Compound  Space group  Case  Theory  Result
orthorhombic CsUAuTe$_3$  Cmcm, no. 63  (010)-plane biaxial strain: +1.2%  PBEsol  lattice constant a 4.371 Å; lattice constant b 16.70 Å; lattice parameter c 11.28 Å; crystallographic density D$_x$ 7.673 g/cm^3; ⟨d$_{NN}$⟩ 2.961 Å; shortest Au–neighbor distance in the first coordination shell 2.728 Å
Sr6TaO8  Fm-3m  -  r2SCAN  lattice constant a 10.20 Å; crystallographic density D$_x$ 5.227 g/cm^3; ⟨d$_{NN}$⟩ 2.301 Å; shortest O–neighbor distance in the first coordination shell 2.018 Å; maximum distance from O to its first-shell neighbors 2.550 Å
Ta2NbGa2  P4/mbm  -  r2SCAN  lattice constant a 6.875 Å; lattice parameter c 3.499 Å; crystallographic density D$_x$ 11.93 g/cm^3; ⟨d$_{NN}$⟩ 2.564 Å
monoclinic Cs$_2$CaMn$_2$Te$_4$  C2/m, no. 12  (010)-plane biaxial strain: +1.6%  r2SCAN  lattice constant a 17.51 Å; lattice constant b 4.526 Å; lattice parameter c 9.156 Å; crystallographic density D$_x$ 4.475 g/cm^3; ⟨d$_{NN}$⟩ 3.030 Å; shortest Te–neighbor distance in the first coordination shell 2.692 Å
HfSn2PtS8  C2/m  -  r2SCAN  lattice constant a 12.51 Å; lattice constant b 7.386 Å; lattice parameter c 7.106 Å; crystallographic density D$_x$ 5.288 g/cm^3; ⟨d$_{NN}$⟩ 2.467 Å; angle between the a and c axes of the conventional cell 123.9 °
orthorhombic ZnIn$_2$SnSb$_4$  Fmm2, no. 42  -  r2SCAN  lattice constant a 9.101 Å; lattice constant b 9.107 Å; lattice parameter c 12.89 Å; crystallographic density D$_x$ 5.598 g/cm^3; ⟨d$_{NN}$⟩ 2.726 Å
Sr3RuO6  C2/m  -0.5% uniaxial strain along [100]  r2SCAN  lattice constant a 9.959 Å; lattice constant b 5.876 Å; lattice parameter c 5.994 Å; crystallographic density D$_x$ 5.204 g/cm^3; ⟨d$_{NN}$⟩ 2.090 Å; shortest Sr–neighbor distance in the first coordination shell 2.401 Å
monoclinic Fe$_2$Pt  C2/m, no. 12  external pressure of 3 GPa  PBEsol  lattice constant a 8.924 Å; lattice constant b 2.756 Å; lattice parameter c 6.592 Å; crystallographic density D$_x$ 13.45 g/cm^3; ⟨d$_{NN}$⟩ 2.481 Å; shortest Fe–neighbor distance in the first coordination shell 2.420 Å